Computed values

ML BiOBr in contact with HfN(100) | r²SCAN+rVV10 | unrelaxed work of adhesion: 1.002 J/m² | interface distance d: 2.874 angstrom | contact work function: 2.303 eV | E_vac(with sheet) − E_vac(without sheet): 1.699 eV
largely disordered LaRu on a-Al2O3, interfacial oxygen 4.5 nm⁻² | DFT-r2SCAN (remark: a learned potential made the glass; this method failed its lab check) | Φm,eff: 3.156 eV
TiSi2(010) (C49 structure)/W(110) interface | r²SCAN+rVV10 | interface spacing: 1.93 angstrom
GaP(110) (F-43m)/NdNbO4(010) (C2/c) | r²SCAN+rVV10 | interfacial work of separation: 0.61 J/m² | minimum interfacial distance: 2.04 angstrom | interface dipole barrier: 0.98 eV
MoO2(101) (P42/mnm)/CaPdF6(01-12) (R-3) | r²SCAN+rVV10 (remark: this method failed a lab check: work of separation) | interfacial work of separation: 2.68 J/m²
GeO2(10-10) (P3121)/WC(11-20) (P-6m2) | r²SCAN+rVV10 (remark: an idealized interface; this method failed its lab check) | frozen-ion inverse interfacial capacitance: -2.7 m²/F | clamped-ion EOT penalty: -0.9 angstrom
Cd(0001) (P63/mmc)/AgCuS(001) (Cmcm) interface | r²SCAN+rVV10 with HSE06 band edges (remark: this method failed a lab check: a barrier's change between two metals on one substrate) | φBn: 0.81 eV | φBp: 0.32 eV
AlAs0.75Sb0.25/GaAs0.875Sb0.125 on GaAs(001) | HSE06 + spin-orbit coupling | conduction-band offset (second layer minus the first layer): -0.045 eV | valence-band offset (first layer minus the second layer): -0.304 eV | calculated band gap Eg of the first layer: 1.406 eV | calculated band gap Eg of the second layer: 1.057 eV
MoTeSe/GaS van der Waals heterostructure | HSE06 with r²SCAN's spin-orbit shift | calculated band gap Eg of the bottom layer: 3.297 eV | calculated band gap Eg of the top layer: 1.592 eV
substitutional In on Ge or Si sites at the Ge/Si(110) interface, 1.59·10¹⁴ at./cm² | DFT-HSE06 | interface segregation energy E_seg with respect to bulk Si: -0.44 eV | interface segregation energy E_seg with respect to bulk Ge: 0.04 eV | partition energy ΔE_part (in Ge relative to in Si): -0.48 eV
InSe/GeH van der Waals heterostructure | r²SCAN+rVV10 with HSE06 band edges | conduction-band offset (top layer minus the bottom layer): -0.911 eV
Pm-3m Cu3Au(110) on Im-3m Cr(110) | r²SCAN+rVV10 | interfacial work of separation: 3.74 J/m² | minimum interfacial distance: 2.47 angstrom | contact potential difference Φ(film) − Φ(substrate): -0.35 eV
P-1 Ca2V2O7(001) on P6322 BaAl2O4(0001) | r²SCAN+rVV10 with HSE06 band edges | valence-band offset (film minus the substrate): -0.86 eV | conduction-band offset (film minus the substrate): -1.99 eV
a-Ba0.5Zn0.5O0.73N0.18 gate dielectric on GaN | r²SCAN with hybrid band edges (remark: a learned potential made the glass; this method failed a lab check: barrier for electrons) | conduction-edge offset (insulator minus the semiconductor): 0.304 eV
substitutional Se on the Si site at the C49-TiSi2(021)/Si(110) interface, 1.19·10¹⁴ at./cm² | DFT-r2SCAN (remark: another sort of site lies lower; an idealized interface; this method failed its lab check) | Schottky barrier height change for electrons relative to the clean interface: -0.23 eV
Ti3In on a-HfO2 | DFT-r2SCAN (remark: a learned potential made the glass) | vacuum work function of the separated metal slab: 3.527 eV | unrelaxed W_sep: 2.952 J/m²
Be in place of Si at the interface of GaP on Si(001), 1.69×10¹⁴ per cm² | DFT-HSE06 | energy on the substitutional site in the interior of Si relative to the main interface site: 1.20 eV | energy difference ΔE for Si-site substitution in the first Si atomic layer, measured from the main interface site: 0.00 eV
C49-TiSi2/Ge(100) Schottky junction | r²SCAN with HSE06 band edges | φBn: 0.42 eV | φBp: 0.23 eV
Fm-3m MgO(100) on P4/nmm LaOBr(001) | r²SCAN+rVV10 | interfacial work of separation: 0.29 J/m² | minimum interfacial distance: 3.06 angstrom | interface dipole barrier: 0.21 eV
NbPt2/AlN(0001) Schottky junction | DFT-r2SCAN | specific interface energy γi: 2.08 J/m²
Pd3Sn(100) (Pm-3m)/Ta3N5(001) (Cmcm) | r²SCAN+rVV10 | minimum interfacial distance: 2.09 angstrom | interface dipole barrier: 0.87 eV
a-Si0.6Tb0.4O1.8 gate dielectric on ML WS2 | dielectric-dependent PBE0 (remark: a learned potential made the glass; this method failed its lab check; 4f levels left out) | calculated forbidden gap width of the dielectric: 7.383 eV
VNi2Ga on Ge(001) | DFT-r2SCAN | specific interface energy γi: 0.72 J/m²
P4/nmm ZrSiSe(001) on Pnma Bi2S3(100) | r²SCAN+rVV10 with HSE06 band edges (remark: this method failed a lab check: a barrier's change between two metals on one substrate) | φBp: 1.38 eV
BaTiO3(010) (Amm2)/TiCoSb(110) (F-43m) | r²SCAN+rVV10 | interfacial work of separation: 2.09 J/m² | minimum interfacial distance: 1.86 angstrom | interface dipole barrier: -1.11 eV
LaMg3(110) (Fm-3m)/CdS(11-20) (P63mc) interface | r²SCAN+rVV10 with HSE06 band edges (remark: this method failed a lab check: a barrier's change between two metals on one substrate) | φBn: -0.15 eV | φBp: 2.34 eV
BaTiO3/PbSnO3 on BaTiO3(001) | a dielectric-dependent hybrid + spin-orbit coupling (remark: this method failed a lab check: barrier for electrons) | conduction-band offset (second layer minus the first layer): 0.205 eV
C(001) (diamond structure)/Ca(111) interface | r²SCAN+rVV10 with HSE06 band edges | φBn: 4.38 eV
crystalline HfNbN2 on a-HfSiO4, interfacial oxygen 2 nm⁻² | r²SCAN with HSE06 band edges (remark: a learned potential made the glass; doubtful) | φBp: 4.404 eV
interfacial C_Si in the graded model of SiO2 on Si(111), 1.95·10¹⁴ at./cm² | DFT-r2SCAN (remark: an idealized interface; this method failed its lab check) | interface segregation energy E_seg with respect to bulk Si: -0.39 eV | ΔV_dopant (electron energy, SiO2 − Si): -0.05 eV
Si2CN4(100) (Aea2)/Ir(111) (Fm-3m) | r²SCAN+rVV10 (remark: this method missed its lab check) | out-of-plane static εr of the film: 5.12
MgGeAs2(001) (I-42d)/MgSiAs2(001) (I-42d), fit 2 | DFT-HSE06 (remark: not checked against measurements) | valence-band offset (film minus the substrate): 0.17 eV | conduction-band offset (film minus the substrate): -0.06 eV